First-principles data

H-elimination step SiH2OCH(CH2N(CH3)2)(CH3)(ad) → SiHOCH(CH2N(CH3)2)(CH3)(ad) + H(ad) on Cu(111) | harmonic transition-state theory on optB88-vdW//rev-vdW-DF2 (remark: the same calculation in rev-vdW-DF2 missed its lab check on barriers) | log10 k_fwd (s⁻¹) at 200 °C 11.3 | log10 k_fwd (s⁻¹) at 300 °C 11.6 | log10 k_fwd (s⁻¹) at 400 °C 11.9 | base-10 logarithm of the per-site reverse rate constant in s⁻¹ at 300 °C and unit coverages 11.3
wurtzite Al0.67Sc0.33N doped with 25% Ga on the cation sites, 0 GPa, Al20Sc16Ga12N48 quasirandom supercell, single configuration | r2SCAN+rVV10 | effective coordination number of nitrogen 3.8 | mean bond length of nitrogen atoms 1.961 Å
zinc-blende SiGe (F-43m), Zn on Si's site, an ordered alloy, charge -2 | r²SCAN (remark: such values missed their lab check; one k-point can split like atoms by about 0.3 eV; the frozen core may make Si's shifts 10 to 20% too large) | initial-state EB(defective) − EB(pristine) for Si 2p, averaged over 12 atoms 3.9 Å from the defect center -0.58 eV
Si2N2O (Cmc21), oxygen-hydrogen pair (O_{N}–H_{i}), charge +1, spin 1/2, about C1 symmetry, nucleus: O with 2 Si at 1.60 to 1.65 Å, 2.34 Å from the atom with the most spin | PBEsol on HSE06 geometries (remark: this charge is never the stable one) | isotropic hyperfine interaction with the oxygen-17 nucleus -27.3 MHz | ¹⁷O dipolar hyperfine coupling T (A∥ = a_iso + 2T) -5.50 MHz | ¹⁷O NQCC -5.14 MHz | spin-up minus spin-down electron count in the atom's Voronoi cell 0.034 electrons
Cu2O(100) with 5.6 bridging OH/nm² (model of native copper oxide), reaction O-H* + RuCpEt(CO)2 → O-Ru(C5H5)(CO)2* + C2H6 (RuCpEt(CO)2 = dicarbonyl(cyclopentadienyl)(ethyl)ruthenium), 1.43 nm² surface unit cell | rev-vdW-DF2//r2SCAN+rVV10 (remark: not checked against measurements) | ΔEr for forming the adsorbed products from the non-interacting reactants -0.52 eV | overall energy change of reaction from isolated reactants to isolated products -0.48 eV | energy required to desorb the gaseous product 0.04 eV
tetragonal SrTiO3 (I4/mcm), vacancy of Sr next to interstitial H, charge 0, spin 1/2, about C1 symmetry, nucleus: O with 2 Ti at 1.88 to 1.98 Å and 3 Sr at 2.70 to 2.78 Å, 2.76 Å from the atom with the most spin | DD-PBE0 on HSE06 geometries (remark: this charge is never the stable one; some of the distortion may be the host's own) | isotropic hyperfine interaction with the oxygen-17 nucleus -5.91 MHz | ¹⁷O dipolar hyperfine coupling T (A∥ = a_iso + 2T) -8.02 MHz | spin-up minus spin-down electron count in the atom's Voronoi cell 0.047 electrons
non-crystalline In–Ga–Zn oxide with [In]:[Ga]:[Zn] = 1:1:4, Zn atom (with a share of the trapped electrons; neighbours O at 2.00, 2.01 and 2.03 Å; nearest metal Zn at 2.58 Å; 3.85 Å from the defect) at interstitial H (charge -1; as a hydroxyl; nearest metals Zn at 2.5 Å, In at 2.5 Å, Zn at 2.6 Å, Zn at 2.6 Å and In at 2.7 Å) | HSE06 on r2SCAN geometries (remark: such values missed their lab check; a learned potential made the glass; it may ionize in a larger cell; metals trap two of the electrons, and in HSE06 such forms are almost never as stable as charge +1; includes a lasting rearrangement of the glass) | ⁶⁷Zn quadrupolar coupling constant C_Q -14.4 MHz | EFG tensor asymmetry 0.36
initially bare Al(110), after adsorbing 2.2 H per nm², 0.90 nm² cell | r2SCAN+rVV10 | broken back-bond count per simulation cell 0.0